DFT results

r2SCAN gives an O atom (neighbours Ga at 1.82 Å (which has 4 O), Ga at 1.83 Å (4 O); 3.11 Å from the defect) at an O vacancy (charge 0; the missing O was bonded to 2 In, 1 Ga and 1 Zn; nearest metals Ga at 2.0 Å, Zn at 2.5 Å, In at 2.6 Å, In at 2.9 Å and Zn at 3.3 Å) in underdense amorphous InGaZnO4 of density 4.75 g/cm³ (remark: such values missed their lab check; a learned potential made the glass) a ¹⁷O QCC (C_Q) of -5.73 MHz and an EFG asymmetry parameter η of 0.56.

r2SCAN+rVV10 gives a surface Ge atom (bonded to 3 Ge, and to Si of the adsorbate; 0.4 Å below the adsorbate-free surface's top heavy atom; one of 2 alike) beside reacted Si2H6 (split into 2 × SiH3 (on Ge)) on Ge(100)-p(2×2) (clean, buckled dimers) (at a coverage of 0.78/nm²) (remark: other products may be lower) a minimum Ge–Ge bond length of 2.46 Å, a longest Ge-Ge bond distance of 2.51 Å and a distance from surface Ge to the bonded Si atom of the adsorbate of 2.38 Å.

transition-state theory on ωB97M-V//PBE0-D3(BJ) with Lindemann falloff gives the gas-phase reaction tmeda → CH3N(CH3)CHCH2 + HN(CH3)2 (tmeda: tetramethylethylenediamine) (remark: this method missed its lab check on main-group rates) a log10 of the pressure-dependent rate constant in s⁻¹ at 300 °C and 100 Pa of N2 of -10.1.

HSE06 on r2SCAN+rVV10 geometries gives an 8-layer stack of WSe2 in AbA BcB CaC AbA BcB CaC AbA BcB stacking (sites lettered from the bottom, anions in capitals) (remark: not checked against measurements) an average electrostatic potential at the atoms of layer 2 relative to those of layer 1 (layers numbered from the bottom) of -36.9 mV, an average electrostatic potential at the atoms of layer 3 relative to those of layer 2 (layers numbered from the bottom) of -45.6 mV, an average electrostatic potential at the atoms of layer 4 relative to those of layer 3 (layers numbered from the bottom) of -46.2 mV, an average electrostatic potential at the atoms of layer 5 relative to those of layer 4 (layers numbered from the bottom) of -46.2 mV, an average electrostatic potential at the atoms of layer 6 relative to those of layer 5 (layers numbered from the bottom) of -46.3 mV and an average electrostatic potential at the atoms of layer 7 relative to those of layer 6 (layers numbered from the bottom) of -46.2 mV.

scalar-relativistic MP2 gives an isolated neutral K–Br atom pair (pair energy minus the sum of the isolated-atom energies, lowest state found) (remark: not checked against measurements) a two-body interaction energy at 0.9 Å separation of 191.8 eV, a two-body interaction energy at 1 Å separation of 128.7 eV, a two-body interaction energy at 1.1 Å separation of 86.31 eV, a two-body interaction energy at 1.2 Å separation of 58.24 eV, a two-body interaction energy at 1.3 Å separation of 40.53 eV and a two-body interaction energy at 1.4 Å separation of 29.24 eV.

RPBE on rescaled r2SCAN geometries predicts that a neutral Ru vacancy defect in cubic RuAl in Pm-3m (with pure ruthenium as the reservoir for the removed atom) (remark: not checked against measurements) has a formation enthalpy of 1.6 eV.

r2SCAN+rVV10 gives the reaction C4H10O3P* + H2O → BuPO3H2 + OH* at a full inhibitor layer of butylphosphonic acid (bound by BuPO3H2 + OH* → PC4H10O3* + H2O; 3.3 per nm²) on amorphous HfO2 with 6.7 OH per nm² (1.19 nm² cell) (remark: one patch of a glass that a learned potential made; the saddle may be that of another motion) a ΔZPE‡ relative to the separated reactants of 0.06 eV.

harmonic transition-state theory on RPBE//rev-vdW-DF2 gives SiO* → O* + Si* on Ru(0001) a log10 kf(200 °C) in s⁻¹ of 5.5, a log10 kf(300 °C) in s⁻¹ of 6.8, a log10 kf(400 °C) in s⁻¹ of 7.7, a log10(k_rev/s⁻¹) at 300 °C, per site at unit coverages of 5.1 and a common logarithm of the reaction probability per molecule striking the surface from the gas at 300 °C of 0.0.

rev-vdW-DF2 predicts that a single Mn dopant replacing a host atom 2.2 Å under the W(110) surface (remark: this method missed its lab check on pure metals) has a substitution energy relative to an isolated Mn atom and bulk W of -3.38 eV and a segregation energy relative to the equivalent site 4.4 Å below the surface (negative if this site is favored) of -0.08 eV.

HISS predicts that an O vacancy near the interface of amorphous Al2O3 on amorphous InGa3Zn2O8 (2.3 Å into the amorphous InGa3Zn2O8 from interface 2, total charge +1, reaction: H in the O vacancy → the vacancy + H on a nearby anion) (remark: one path at one site in one model; the products have a lower arrangement; not checked against measurements) has a reverse barrier of 0.86 eV and a total-energy change from initial to final state of 0.72 eV.

PBE0-D3(BJ) on r2SCAN+rVV10 geometries gives the reaction B-O + H2O → B-OH + H-O of one molecule with one B-O bond in B-doped silica glass with B/Si = 4/15 (simulated as Si30B8O72) (attack on B in one BO3 unit, breaking a representative 1.36 Å bond to the O that bridges 1 B and 1 Si at 125°) (remark: not checked against measurements; the glass is a bond-switching model) a reactant complex energy with respect to the isolated molecule and the empty glass of -0.37 eV.

r2SCAN on HSE06 geometries gives the complex formed by substitutional Ge on the Si site and a N vacancy defect in beta-Si3N4 in P63/m (charge -2, spin 1/2, on the N site with 3 Si at a mean 1.74 Å, about Cs symmetry, nucleus: N with 2 Si at 1.69 to 1.72 Å and 1 Ge at 2.01 Å, 2.01 Å from the atom with the most spin) an e²Qq/h (¹⁴N) of -2.95 MHz and a site spin magnetisation (Voronoi-cell integration) of -0.007 electrons.

transition-state theory on ωB97M-V//r2SCAN+rVV10 predicts that B2H6 adsorbed on a-SiO2 (4.1 OH/nm²) (lateral cell area 1.45 nm², under 10 Pa of gas) (remark: not checked against measurements; one patch of a glass that a learned potential made; the slab has a lower form) has a log10 of the equilibrium fractional coverage by the intact molecule at 250 °C, ignoring reactions of -7.0.

HSE06-D3(BJ)//r2SCAN+rVV10 with a CCSD(T) cluster correction predicts that the etch step (*Ge)2(*SiH)GeH + F(g) → (*Ge)2(*SiH)Ge• + HF(g) (F• taking H) on Si0.5Ge0.5(100)-2×1 with one H saturating the dangling bond of each dimer atom (simulation cell of 1.22 nm²) (remark: not checked against measurements; one random arrangement of the alloy) has an E_rxn (non-interacting products minus non-interacting reactants) of -2.75 eV, an energy of the adsorbed products relative to the separated reactants of -2.90 eV and an energy required to desorb the volatile reaction product of 0.15 eV.

r2SCAN ΔSCF on r2SCAN+rVV10 geometries gives a B atom (bonded to 3 C, and to O of the surface) of intact adsorbed BMe3 on hydroxylated α-Al2O3(0001), with 15.3 bridging OH per nm² (coverage 0.73 per nm²) (remark: its lab check passed, but had no case like this) a B 1s core ionization energy (relative to the vacuum level of the surface with no adsorbate, calibrated using one experimental peak) of 193.49 eV.

rev-vdW-DF2 gives the surface reaction Ir(CH2CHCH2)* + H* = Ir* + CH3CHCH2* on the (111) facet of Ir (remark: this method missed its lab check; the saddle is only one stage's, and another may be higher; DFT didn't follow the whole path) a barrier height from the separately adsorbed reactants of 1.58 eV.

r2SCAN on r2SCAN+rVV10 geometries predicts that the adsorbed product of the step O-H* + Zr(NEtMe)4 → O-Zr(NEtMe)3* + HNEtMe on monoclinic ZrO2(-111) hydroxylated to 4.5 bridged OH groups/nm² (at a coverage of 0.75/nm²) (remark: the product may have lower forms) has a ΔE_vac relative to the adsorbate-free surface of -0.31 eV.

r2SCAN predicts that H_i defect in amorphous In-Ga oxide, cation ratio In:Ga = 3:1 (model 2 (180 atoms/cell)) (remark: a learned potential made the glass; the activation energy is too high, to judge by measurements) has a long-range migration barrier from the lowest-energy site, charge state +1 of 1.36 eV.

r2SCAN predicts that a P vacancy defect in cubic InP in F-43m (charge -1, atom: In with 3 P at 2.59 to 2.74 Å and 1 In at 3.04 Å, 2.2 Å from the defect) (remark: the vacancy's electrons may be shared out unevenly) has a ground-state partial charge on indium from Bader analysis of 0.58 e and a change in In Bader charge relative to the perfect crystal of -0.24 e.

LAK on r2SCAN geometries predicts that an O atom (bonded to 1 In and 2 Ga; 2.87 Å from the defect) at an O vacancy (charge 0; the missing O was bonded to 1 In and 2 Ga; nearest metals In at 1.7 Å, Ga at 1.8 Å, Ga at 2.5 Å, Ga at 3.3 Å and In at 3.4 Å) in amorphous In-Ga-O with In:Ga = 2:1 (remark: such values missed their lab check; a learned potential made the glass; includes a lasting rearrangement of the glass) has a ¹⁷O QCC (C_Q) of 4.49 MHz.

r2SCAN predicts that wurtzite Al0.75Sc0.25N with P on 8.33% of the anion sites (stress-free, one quasi-random Al36Sc12P4N44 cell, single domain) (remark: not checked against measurements) has a piezoelectric stress coefficient e33 of 2.12 C/m², a piezoelectric stress coefficient e31 of -0.59 C/m², a piezoelectric stress coefficient e15 of -0.20 C/m² and an e31,f of -1.51 C/m².

r2SCAN-D4//ωB97X-D3(BJ) predicts that the electron-induced cleavage of a free GeH(CF3) molecule into neutral GeH, the CF3⁺ fragment ion and 2 outgoing electrons (remark: not checked against measurements) has a 0 K thermochemical threshold energy of 11.62 eV.

HSE06 predicts that O_i near the o-HfO2(100)/a-SiO2 interface (1.3 Å into the amorphous SiO2 from interface 1, bonded to 1 O + 1 Si at charge 0, bonded to 1 Hf + 1 Si at charge -2) (remark: one site in one model; this method missed its lab check; includes rebonding) has a total mass-weighted displacement, 0/-2 of 15.6 amu^½ Å.

HISS gives a-In2O3 with interstitial O (at a site where it rests at charge 0 as a peroxide ion, with O bonded to In at 2.13 Å, In at 2.32 Å, and O bonded to In at 2.18 Å, In at 2.20 Å, In at 2.47 Å, Fermi level at the conduction band minimum, against ½O2) (remark: a learned potential made the glass; not checked against measurements, and a related check on crystals missed; a single hole may be bound too weakly; one site in one model) a formation energy at charge -1 of -0.51 eV.